{"compound": "Si–Cl bond-breaking reaction of Si(SiH3)3–Cl, a cluster model for Si following halogen-based etching, with HF2⁻(aq)", "system": "3 further explicit waters, etchant at 1 mol/L, direct path with no adduct", "method": "ωB97M-V/SMD//B3LYP-D4", "remark": "this method missed its lab check; no saddle was found, so a constrained structure stands in for it", "Gibbs energy of the transition state relative to the separated reactants (Si-F forms and Si-Cl breaks, 25 °C) [kJ/mol]": 56.3}
{"compound": "formation of CH2* and O* from adsorbed HCHO on (010)-oriented ScSi with Sc/Si surface termination (Miller indices for c < a < b)", "method": "RPBE//rev-vdW-DF2", "activation barrier from the adsorbed reactant [eV]": 1.26, "energy of the transition state relative to the gas-phase reactant [eV]": -0.36}
{"compound": "wz-GaN with a cation-site Sc concentration of 41.7%", "system": "(0001) film at -3% biaxial strain, one quasi-random Ga28Sc20N48 cell", "method": "LDA", "remark": "not checked against measurements", "static permittivity perpendicular to c (at fixed strain)": 10.87, "static permittivity along c (at fixed strain)": 12.40}
{"compound": "otherwise adsorbate-free Si(001)-(2×1)", "system": "reaction H* + H* → H2(g) (recombinative desorption) at the two atoms of one dimer (Si-H and Si-H), 2.36 nm² cell", "method": "HSE06-D3(BJ)//r2SCAN+rVV10", "remark": "r2SCAN+rVV10 missed its lab check on barriers", "activation barrier [eV]": 2.43, "reverse barrier (from the adsorbed products) [eV]": 0.49}
{"compound": "amorphous Al2O3 with 7.2 OH/nm²", "system": "inhibitor layer of butylsilane (bound by SiH3(nBu) + H* → SiC4H11* + H2), 1.11 nm² cell", "method": "ωB97M-V//r2SCAN+rVV10", "remark": "r2SCAN+rVV10 missed its lab check on layers' densities and losses; one patch of a glass that a learned potential made; sensitive to the site; the slab has a lower form", "reaction energy per added molecule (from 0 to 0.9 per nm²) [eV]": -1.60, "reaction energy per added molecule (from 0.9 to 1.8 per nm²) [eV]": -1.63, "reaction energy per added molecule (from 1.8 to 2.7 per nm²) [eV]": -1.22, "reaction energy per added molecule (from 2.7 to 3.6 per nm²) [eV]": -1.14}
{"compound": "hydroxylated monoclinic-phase HfO2 (-111), OH site density 2.3 per nm² terminal plus 2.3 per nm² bridging", "system": "reaction O-H* + ZnEt2 → O-ZnEt* + C2H6 (first ligand exchange), 1.31 nm² cell", "method": "rev-vdW-DF2//r2SCAN+rVV10", "remark": "r2SCAN+rVV10 missed its lab check on barriers; a higher saddle may lie on the way", "activation barrier (from the adsorbed state) [eV]": 0.85, "transition-state energy (relative to the separated reactants) [eV]": -0.18, "reverse barrier (from the adsorbed products) [eV]": 1.37, "overall barrier (largest rise from any state to a later one, desorption included) [eV]": 0.85}
{"compound": "gas-phase reaction cyclo[CH2CH2CH2CH2CH2CH2CHCH] → cyclo[CH2CH2CH2CHCHCH2CHCH] + H2", "method": "optB88-vdW//PBE0-D3(BJ)", "remark": "not checked against measurements", "reaction enthalpy at 298 K [kJ/mol]": 93.4}
{"compound": "InGaZnO4 (amorphous)", "system": "Zn atom (bonded to 4 O; 2.34 Å from the defect) at an O vacancy holding one H (charge -1; as H on metal; the missing O was bonded to 1 In and 2 Ga; nearest metals Ga at 1.5 Å, Zn at 1.6 Å, Zn at 2.3 Å, Ga at 2.5 Å and Ga at 3.0 Å)", "method": "r2SCAN", "remark": "such values missed their lab check; a learned potential made the glass; metals trap two of the electrons, and in HSE06 such forms are almost never as stable as charge +1; the sign means little, as η is near 1", "quadrupole coupling C_Q of ⁶⁷Zn [MHz]": 30.1, "field-gradient asymmetry η": 0.92}
{"compound": "Ta(CH3)3Cl2 adsorbed on N-terminated ε-TaN(10-11)", "method": "RPBE//rev-vdW-DF2", "remark": "the same calculation in rev-vdW-DF2 missed its lab check; some starts fell apart, so it may be short-lived", "adsorption energy (negative if bound) [eV]": -1.54, "formation energy (against Ta(s), CH4(g), HCl(g) and H2(g)) [eV]": -0.48}
{"compound": "an interstitial O2 molecule in amorphous In-Ga-Zn oxide (In:Ga:Zn = 2:1:1)", "system": "at a site beside a void where it rests at charge 0 as a triplet O2 molecule, with O bonded to no metal, and O bonded to Zn at 2.38 Å, In at 2.63 Å, Fermi level at the conduction band minimum, against O2 gas", "method": "DD-PBE0", "remark": "a learned potential made the glass; not checked against measurements, and a related check on crystals missed; without dispersion; one site in one model", "formation energy (charge 0) [eV]": 1.28, "formation energy (charge -1) [eV]": 0.34, "formation energy (charge -2) [eV]": -0.87}
{"compound": "defect complex V_O + 2 H near the heterointerface of an amorphous Al2O3 film on amorphous InGaZn4O7", "system": "0.4 Å into the amorphous Al2O3 from interface 2", "method": "TASK", "remark": "one site in one model; the passivant doesn't stay bonded at the defect; a nearby site is lower; a lower state of another sort isn't counted; includes a wider rearrangement of the stack; an unsure charge correction; the same calculation in HSE06 missed its lab check", "transition level above valence band of amorphous InGaZn4O7 (+4/+2) [eV]": 1.19}
{"compound": "elementary step SiCl2N(CH3)2* → SiClN(CH3)2* + Cl* on the Ni-terminated (100) surface of δ-Ni2Si (axes b < a < c)", "method": "RPBE//rev-vdW-DF2", "activation barrier from the adsorbed reactant [eV]": 0.33}
{"compound": "amorphous Si2N2O with 1.7 NH2, 3.4 OH and 3.4 NH per nm²", "system": "reaction O-H* + HfCp(NMe2)3 → O-Hf(C5H5)(NMe2)2* + HNMe2 (HfCp(NMe2)3 = (cyclopentadienyl)tris(dimethylamido)hafnium), 1.18 nm² cell, gas at 10 Pa", "method": "transition-state theory on optB88-vdW//r2SCAN+rVV10", "remark": "r2SCAN+rVV10 missed its lab check on sticking probabilities; its edge-sharing tetrahedra may be unusually reactive; one patch of a glass that a learned potential made; the slab has a lower form", "Arrhenius activation energy of the reaction from the adsorbed state (250 °C) [eV]": 0.04, "log10 of the rate constant of the reaction from the adsorbed state in s⁻¹ (250 °C)": 12.2, "log10 of the reverse rate constant in s⁻¹ (250 °C)": 7.3, "log10 of the reaction probability per collision (250 °C)": 0.0}
{"compound": "gaseous C4H2", "system": "name: butadiyne", "method": "ωB97M-V//ωB97X-D3(BJ)", "vertical ionization energy [eV]": 10.05, "adiabatic ionization energy [eV]": 9.90}
{"compound": "hydrogen-passivated (2×1) reconstruction of the silicon (001) surface, outside the reaction site", "system": "reaction H2O(g) → OH* + H* (dissociative adsorption; OH goes to the Si atom and H to the Ge atom) at the two atoms of one dimer (bare Si and bare Ge), 2.36 nm² cell", "method": "r2SCAN+rVV10", "remark": "not checked against measurements", "adsorption energy before reaction (negative if bound) [eV]": -0.80, "reaction energy (from the separated reactants to the product) [eV]": -2.44}
{"compound": "an N dangling bond (backed by two Si) near the interface of Si3N4 on Si(001)", "system": "3.3 Å into the amorphous Si3N4 from interface 1, total charge 0, reaction: N-H + H′2 → N-H′ + HH′", "method": "r2SCAN", "remark": "one path at one site in one model; only H's modes are counted; not checked against measurements", "zero-point correction to the forward barrier (with hydrogen) [eV]": -0.132, "zero-point correction to the forward barrier (with deuterium) [eV]": -0.093, "zero-point correction to the reverse barrier (with hydrogen) [eV]": -0.098, "zero-point correction to the reverse barrier (with deuterium) [eV]": -0.069, "zero-point correction to the reaction energy (with hydrogen) [eV]": -0.034, "zero-point correction to the reaction energy (with deuterium) [eV]": -0.024}
{"compound": "amorphous oxide of Ga and Zn in the atomic ratio 2:1", "system": "Ga atom (bonded to 4 O; 3.64 Å from the defect) at an O vacancy (charge 0; the missing O was bonded to 2 Ga and 2 Zn; nearest metals Ga at 1.4 Å, Ga at 1.6 Å, Zn at 2.1 Å, Zn at 2.6 Å and Ga at 3.4 Å)", "method": "r2SCAN", "remark": "not checked against measurements; a learned potential made the glass; with the core hole its sign may differ", "initial-state Ga 1s binding-energy shift (relative to its element's mean in the defect-free film) [eV]": 0.07, "initial-state Ga 1s binding-energy shift (relative to the same atom without the defect) [eV]": -0.07}
{"compound": "monoclinic gallium oxide", "system": "O vacancy defect complexed with C at the O position, in its lowest form at each charge", "method": "r2SCAN", "remark": "its two charges lie on unlike sites or axes; not checked against measurements", "transition level above valence band (0/-2) [eV]": 2.80, "pressure coefficient of the transition level's height above the valence band (0/-2) [meV/GPa]": -4, "pressure coefficient of the transition level's depth below the conduction band (0/-2) [meV/GPa]": 49}
{"compound": "c-boron arsenide", "system": "Sn at the B position, with the pure elements as reservoirs", "method": "rev-vdW-DF2 with HSE06 band edges", "remark": "not converged with the cell's size; not checked against measurements", "formation energy with Fermi level in mid gap [eV]": 3.80, "most stable charge with Fermi level in mid gap [e]": 1}
{"compound": "the gas-phase dissociative ionization e⁻ + In(OH) → In + OH⁺ + 2 e⁻", "method": "PBE0-D3(BJ)//ωB97X-D3(BJ)", "remark": "not checked against measurements", "thermochemical threshold energy at 0 K [eV]": 16.84}
{"compound": "free-standing HfO2 slab (parent phase: monoclinic P21/c, orientation: (-111), cation layers: 6)", "system": "2×1 cell, bare, doped with 1 Si for Hf per 87 Å² cell, dopants in the second cation layer", "method": "r2SCAN on r2SCAN+rVV10 geometries", "remark": "the same calculation in r2SCAN+rVV10 missed its lab check", "segregation energy from the film's middle (negative if favorable) [eV per Si]": -0.068}
{"compound": "BF* → B* + F* on B-precovered Mo(110) (23.2 B atoms/nm²)", "system": "1.12 nm² cell", "method": "harmonic transition-state theory on RPBE//rev-vdW-DF2", "remark": "the barrier may be too high, as the path starts above the reactants' lowest state", "log10 of the forward rate constant in s⁻¹ (200 °C)": -3.2, "log10 of the forward rate constant in s⁻¹ (300 °C)": -0.5, "log10 of the forward rate constant in s⁻¹ (400 °C)": 1.5, "log10 of the backward rate constant in s⁻¹ (300 °C, per site at unit coverages)": 0.2}
{"compound": "the gas-phase dissociation V(OMe)4⁺ → V(OMe)3⁺ + OCH3", "method": "ωB97M-V//ωB97X-D3(BJ)", "remark": "not checked against measurements", "dissociation energy at 0 K [eV]": 3.02}
{"compound": "N2O adsorbed on Ru(0001)-(2×2)-O with 0.25 ML O in hcp hollows", "system": "coverage 0.99 per nm², intact", "method": "rev-vdW-DF2", "remark": "not checked against measurements; at best metastable, as a reacted form is lower in r2SCAN+rVV10", "adsorption energy (negative if bound) [eV]": -0.77}